HfTiSe$_{2}$Te$_{2}$, free-standing 2D crystal, -1% equibiaxial in-plane strain by PBE (remark: doubtful) → work function φ 4.94 eV